Calculated properties

Crystal; Theory; Shortest nearest-neighbor distance across the interface [Å]; Interface dipole Δ [eV]
cubic Al(100)/orthorhombic InGaN2(100) [wurtzite (11-20)]; r2SCAN+rVV10; 1.89; 0.72